Computed values

formula, symmetry, system, functional, remark, result
interface between SiO2 and Si(001) in model 3, -, "Si dangling bond (backed by three Si, a centre of the Pb family) near the interface, 0.9 Å into the Si from interface 1, Fermi level at the VBM of Si, against H2 molecules", r2SCAN, one site in one model; not checked against measurements, formation energy relative to the H-passivated site (q = +1) 1.26 eV; formation energy relative to the H-passivated site (q = 0) 1.11 eV; formation energy relative to the H-passivated site (q = -1) 1.70 eV
a free-standing (-111) film of 5 cation layers cut from monoclinic (P21/c) HfO2, -, with 1 × (O replaced by 2 F) on each face per 44 Å² cell, r2SCAN+rVV10, not checked against measurements, "surface energy (mean of both faces, relative to the crystal and free HF and H2O at 0 K) 0.55 J m⁻²; relative energy (references: monoclinic P21/c bulk, free HF and free H2O, 0 K) 148.2 meV per cation; ΔE_rxn per O exchanged for 2 F (clean-slab reference, HF consumed, H2O formed, negative if favored) -2.609 eV; absolute vacuum-level difference between the two surfaces 0.00 eV; ionization energy shift with respect to the bare film (referenced to the bulk band edge, average of both faces) 0.12 eV"
wurtzite-structure AlN containing 16.7 at.% calcium and 16.7 at.% titanium relative to total cations, -, "(0001) film at 0% biaxial strain, one quasi-random Al32Ca8Ti8N48 cell, single domain", LDA, the same calculation in r2SCAN+rVV10 missed its lab check, "piezoelectric modulus d33,f of a laterally clamped film along the surface normal 7.59 pm/V"
layered hexagonal (held flat) AlN with Sc on 27.1% of the cation sites, -, "clamped to the wurtzite phase's (0001) plane at -1% biaxial strain, one quasi-random Al35Sc13N48 cell", PBEsol, not checked against measurements, lattice parameter a 3.202 angstrom; cell parameter c 4.497 angstrom
the reaction SiH3SiH2* → SiH3* + SiH2* on Co/Si-terminated CoSi2(110), -, -, harmonic transition-state theory on RPBE//rev-vdW-DF2, "the barrier may be far too high, as the path may not begin at the reactant's lowest pose; an earlier saddle may be higher", "log10 of the site-normalized backward rate constant in s⁻¹ at unit coverages, 300 °C 7.9"
beta-trisilicon tetranitride, -, "Al(i) center, with the pure elements as reservoirs", HSE06, a lower state may be missing; the guest may have taken a host atom's site; not checked against measurements, "formation energy (charge 0, Fermi level at VBM) 4.50 eV; formation energy (charge -1, Fermi level at VBM) 8.65 eV"
4H-carborundum, -, "(P(Si) + H(i)) complex, 4H polytype, charge 0, Cs symmetry, local vibrational mode: the 2nd highest of 5", r2SCAN, -, Δω_harm (H→D at the defect) -399.6 cm-1; ratio of harmonic wavenumbers before and after replacing the H atom in the defect with deuterium 1.364
amorphous InGaZnO4 cooled from the melt at 270 K/ps, -, "Ga atom (bonded to 4 O; 3.40 Å from the defect) at interstitial H (charge +1; as a hydroxyl; nearest metals Ga at 2.5 Å, Zn at 2.5 Å, Ga at 2.7 Å, Ga at 3.4 Å and In at 3.4 Å)", HSE06 on r2SCAN geometries, such values missed their lab check; a learned potential made the glass, C_Q (e²qQ/h) of ⁷¹Ga -20.5 MHz
zircon-type ZrSiO4, -, F(O) center, r2SCAN with HSE06 band edges + a polaron self-interaction correction, a charge may not be stable; such peaks were too low in GaN; this method missed its lab check on levels, "free-to-bound emission peak (radiative hole capture, initial q = 0) 4.47 eV"
"clean Si(001)-2×1, strained by +1.5% in its plane", -, "reaction GeH4(g) → GeH3* + H* (dissociative adsorption) at the two atoms of one dimer (bare Si and bare Si), 2.44 nm² cell", rev-vdW-DF2//r2SCAN+rVV10, r2SCAN+rVV10 missed its lab check on barriers, "activation barrier from the adsorbed state 0.34 eV; transition state energy with respect to the isolated reactants -0.10 eV; E_a,rev 2.07 eV; maximum uphill energy along the reaction pathway, from any state to any later one 0.34 eV"
amorphous phase of In-Ga-Zn-O with 4:1:1 cation stoichiometry, -, "In atom (neighbours O at 2.07, 2.17, 2.21 and 2.24 Å; nearest metal Zn at 2.91 Å; 2.64 Å from the defect) with the most spin in its sphere at an O vacancy (charge +1; the missing O was bonded to 3 In and 2 Zn; nearest metals In at 2.4 Å, Zn at 2.4 Å, In at 2.5 Å, Zn at 2.5 Å and In at 2.6 Å)", HSE06 on r2SCAN geometries, not checked against measurements; a learned potential made the glass; it may ionize in a larger cell; this method's Ga and In couplings were 30 to 70% too small in two measured radicals; the isotropic part lacks core polarization; this form is never the stable one in HSE06, isotropic hyperfine interaction with the indium-115 nucleus 3976 MHz; principal hyperfine parameter A_ii of ¹¹⁵In (smallest in magnitude) 3903 MHz; intermediate-magnitude principal value of the ¹¹⁵In hyperfine tensor 3908 MHz; ¹¹⁵In hyperfine coupling tensor principal component (largest in magnitude) 4118 MHz
one Mn adatom on free-standing monolayer h-BN carrying a single Stone-Wales defect, -, where it lands from above, r2SCAN+rVV10, the atom heals the defect, Bader charge of Mn 0.50 e; m_Hirshfeld(Mn) 5.17 μ_B; total magnetisation 5 μ_B; closest Mn–B distance 2.20 angstrom; closest Mn–N distance 2.25 angstrom
Al(acac) adsorbed on Ru(10-11), -, acac: acetylacetonate, RPBE//rev-vdW-DF2, the same calculation in rev-vdW-DF2 missed its lab check, "formation energy relative to Al(s), CH4(g), H2O(g) and H2(g) 4.26 eV"
amorphous oxide of In and Ga in the atomic ratio 1:1, -, "In atom (bonded to 6 O at 2.17 to 2.24 Å), defect-free, quenched sample 3", r2SCAN with semicore states, "such values missed their lab check, which had only other elements; a learned potential made the glass; the sign means little, as η is near 1", ¹¹⁵In nuclear quadrupole coupling constant (C_Q) -164 MHz
wurtzite Ga0.75Sc0.25N with 12.5% In on the cation sublattice, -, "stress-free, one quasi-random Ga30Sc12In6N48 cell, single domain", r2SCAN+rVV10, not checked against measurements, "piezoelectric coefficient e33 1.53 C/m²; piezoelectric coefficient e31 -0.54 C/m²; piezoelectric coefficient e15 -0.29 C/m²; thin-film piezoelectric stress constant e31,f (clamped) -1.26 C/m²"
amorphous Al2O3 with 7.2 OH/nm², -, "reaction O-[C4H12NSi]* + MoCp2H2 → O-MoH(C5H5)2* + [C4H12NSi]H (MoCp2H2 = bis(cyclopentadienyl)dihydridomolybdenum) at a full inhibitor layer of bis(dimethylamino)dimethylsilane (bound by SiMe2(NMe2)2 + H* → SiC4H12N* + C2H7N; 1.8 per nm²), 1.11 nm² cell", rev-vdW-DF2//r2SCAN+rVV10, "not checked against measurements; from a constrained structure, not a true saddle; one patch of a glass that a learned potential made; the slab has a lower form; the true top may be higher", TS energy relative to separated reactants 2.54 eV; E_a from the adsorbed state 3.08 eV
"W(NtBu)2(NMe2)2 adsorbed on TiN(111), with a full layer of NH in the places of the next N", -, "coverage 0.68 per nm², intact", r2SCAN+rVV10, an idealized termination, shortest nonbonded H···H distance between adsorbate and surface 2.02 angstrom
solid Zr(C15H39N4Si3)(NHtBu) (C15H39N4Si3 has SMILES C[Si](C)(C)[N-]CCN(CC[N-][Si](C)(C)C)CC[N-][Si](C)(C)C), -, "molecular crystal, space group Cc, 2 formula units per primitive cell, an ordered model of a disordered crystal", r2SCAN-D4//rev-vdW-DF2, the same calculation in rev-vdW-DF2 missed its lab check on differences between like compounds, "ΔE_sub (static, no vibrations) 118.0 kJ/mol; latent heat of sublimation at 298 K, estimated by subtracting 2RT from the static energy 113.1 kJ/mol; dispersion component (D4) of the static energy of sublimation 92.8 kJ/mol"
the reaction SiHOH* → SiOH* + H* on Si-terminated hexagonal MoSi2(10-11), -, -, harmonic transition-state theory on RPBE//rev-vdW-DF2, the saddle has no imaginary mode on a rigid slab, "log10 of the rate constant of the forward reaction in s⁻¹ at 200 °C 12.8; log10 of the rate constant of the forward reaction in s⁻¹ at 300 °C 13.0; log10 of the rate constant of the forward reaction in s⁻¹ at 400 °C 13.1; log10 of the site-normalized backward rate constant in s⁻¹ at unit coverages, 300 °C 8.5"
elementary step Co(CO)3(NO)* + * → Co(CO)3* + NO* on Co(0001), -, -, RPBE//rev-vdW-DF2, a ligand is bound by another atom than usual; it probably has a faster way to split, "E_TS − E_IS, with the adsorbed reactant as initial state 0.11 eV"
the gas-phase reaction Li(Me-amd) + H2O → Li(OH) + HMe-amd, -, "Me-amd: N,N'-dimethylacetamidinato", r2SCAN-D4//PBE0-D3(BJ), not checked against measurements, "heat of reaction at 298 K (ΔH, negative if exothermic) 38.6 kJ/mol"
zinc-blende GaAs, F-43m, "vacancy of As, charge +1, atom: As with 4 Ga at 2.40 to 2.49 Å, 4.0 Å from the defect", r2SCAN, the vacancy's electrons may be shared out unevenly, ground-state q_Bader(As) -0.65 e; As Bader charge variation ΔQ with respect to the perfect lattice 0.02 e
surface reaction NO(ads) → N(ads) + O(ads) on Al-terminated Al3Ti(110), -, -, harmonic transition-state theory on RPBE//rev-vdW-DF2, -, "log10 of the rate constant of the forward reaction in s⁻¹ at 200 °C 12.4; log10 of the rate constant of the forward reaction in s⁻¹ at 300 °C 12.6; log10 of the rate constant of the forward reaction in s⁻¹ at 400 °C 12.7; log10 of the site-normalized backward rate constant in s⁻¹ at unit coverages, 300 °C -17.7"
an isolated pair of neutral As and Sn atoms, -, "lowest electronic state found, relative to the separate atoms", scalar-relativistic Hartree-Fock, not checked against measurements, E_int at R = 0.7 Å 807.8 eV; E_int at R = 0.8 Å 496.8 eV; E_int at R = 0.9 Å 304.0 eV; E_int at R = 1 Å 187.7 eV; E_int at R = 1.1 Å 118.6 eV; E_int at R = 1.2 Å 76.75 eV